Calculated properties

Compound  Case  Theory  Remark  Result
β-silicon nitride  silicon–vacancy defect pair (SiN–VN), charge +1, spin 1/2, on the N site with 3 Si at a mean 1.73 Å and the N site with 3 Si at a mean 1.74 Å, about C1 symmetry, nucleus: Si with 2 N at 1.79 to 1.82 Å and 1 Si at 2.22 Å, 2.62 Å from the atom with the most spin  DD-PBE0 on HSE06 geometries  -  net spin on the atom (in its Voronoi cell) 0.162 electrons
H-terminated 4H-SiC(0001) (one H per surface Si atom)  etch step (*C)2SiF2 + HF(g) + H2O(g) → (*C)SiF3 + *CH + H2O(g) (HF breaking the Si-C back bond, with H2O as the proton's relay; once the site has reacted with 1 HF), 0.98 nm² surface cell  r2SCAN+rVV10  on the hexagonally stacked one of this polytype's two terraces  highest occupied level of the slab (before the step, relative to vacuum) -6.38 eV; lowest unoccupied level of the slab (before the step, relative to vacuum) -3.60 eV
amorphous multicomponent oxide with In, Ga and Zn cations in a mole ratio of 1:3:2  Zn atom (bonded to 4 O; 3.64 Å from the defect) at an O vacancy holding one H (charge -1; as H on metal; the missing O was bonded to 1 In, 1 Ga and 2 Zn; nearest metals Ga at 1.5 Å, Zn at 1.9 Å, Zn at 2.6 Å, In at 2.7 Å and Ga at 3.6 Å)  HSE06 on r2SCAN geometries  such values missed their lab check; a learned potential made the glass; it may ionize in a larger cell; metals trap two of the electrons, and in HSE06 such forms are almost never as stable as charge +1  quadrupole coupling C_Q of ⁶⁷Zn 40.5 MHz
Mo at the coincidence interface of Ru(0001) with β-Si3N4(0001)  one solute atom per 1.58 nm², matched at 25:3 surface cells, rotated by 30°, Si3N4 strained by 2.6% and 2.6%  RPBE  the same calculation in r2SCAN missed its lab check; an idealized interface, with no sites tried inside the Si3N4; includes a transfer of charge that parted faces wouldn't have  Rice-Wang change in the work of separation per solute atom (negative if embrittling) (solute on the Si3N4 fracture surface) 2.65 eV
NbCl5 adsorbed on bare α-Al2O3(0001)  coverage 0.73 per nm², intact  RPBE-D3//r2SCAN+rVV10  not checked against measurements; at best metastable, as a reacted form is lower in r2SCAN+rVV10  adsorption energy (negative if bound) -2.59 eV
reaction Cu(hfac)(vtms)* → Cu(vtms)* + hfac* on Al-terminated θ-CuAl2(001) precovered with 5.5 CH3 per nm²  1.83 nm² cell, hfac: hexafluoroacetylacetonate, vtms: vinyltrimethylsilane, SiC5H12  RPBE//rev-vdW-DF2  the surface itself rearranges; the layer rearranges into a higher form than its reference, and a lower one may exist  energy of the transition state relative to the gas-phase reactant 1.46 eV; energy of the transition state less that on the clean surface, both relative to the gas 2.61 eV
polar orthorhombic (Pca21) HfO<sub>2</sub> with Al on 6.25% of the cation sites and F on 3.12% of the anion sites  fully relaxed, single Hf<sub>30</sub>Al<sub>2</sub>O<sub>62</sub>F<sub>2</sub> SQS  HSE06  not checked against measurements  mean optical permittivity 4.29
3-atom Au cluster supported on α-cristobalite SiO<sub>2</sub>(101) with a single-silanol density of 4.9 nm⁻²  most favorable adsorption geometry found, cluster unreacted with the surface  PBEsol  the same calculation in r2SCAN+rVV10 missed its lab check  binding energy per atom against isolated adatoms (positive if bound) 1.34 eV; energy per atom relative to the bulk metal 1.94 eV; binding energy per atom against free atoms (positive if bound) 1.79 eV
C in place of one Ti atom 4.6 Å below the Si/Ti-terminated C54-TiSi2(131) surface  axes a < b < c, C relaxes off the site  rev-vdW-DF2  -  height of C above the clean surface's top atoms -3.82 Å; displacement of C from the lattice site 1.36 Å; distance from C to the nearest Si 1.88 Å; Bader charge of C -2.42 e; largest displacement of a host atom 0.77 Å
vapor-phase ligand metathesis of WCl<sub>6</sub> with SiH(CH<sub>3</sub>)<sub>3</sub> giving WHCl<sub>5</sub> and SiCl(CH<sub>3</sub>)<sub>3</sub>  -  transition-state theory with Eckart tunneling on PW6B95-D3(BJ)//ωB97X-D3(BJ)  not checked against measurements; part of the path wasn't followed, so the barrier may be higher  log10 of the rate constant in cm³ molecule⁻¹ s⁻¹ (100 °C, high-pressure limit) -21.9; log10 of the rate constant in cm³ molecule⁻¹ s⁻¹ (200 °C, high-pressure limit) -20.3; log10 of the rate constant in cm³ molecule⁻¹ s⁻¹ (300 °C, high-pressure limit) -19.2; log10 of the rate constant in cm³ molecule⁻¹ s⁻¹ (400 °C, high-pressure limit) -18.5
aqueous conversion of [Cd(C2H8N2)(H2O)4]²⁺ (octahedral, singlet, ligand bound by 2 amine N) to [Cd(C2H8N2)(H2O)2]²⁺ (tetrahedral, singlet, ligand bound by 2 amine N)  balanced by liquid water; ligand, in any protonation state: ethylenediamine  ωB97M-V/SMD//B3LYP-D4 with no outer waters  not checked against measurements  standard Gibbs energy change at 25 °C 20.1 kJ/mol
L12 Al3Li(111) with one adsorbed O atom per cell  111 Å² surface cell  PBEsol + Boltzmann transport  the same calculation in r2SCAN missed its lab check on pure metals  diffuseness 1 - p of electron scattering (share of drift momentum lost, 0 if specular) 0.690; added resistivity times thickness per surface of a thick film 9.76 μΩ cm nm; diffuse-scattering cross-section per defect 0.5 Å²; rise in resistivity times thickness over the clean surface's, scaled to one defect per nm² 0.07 μΩ cm nm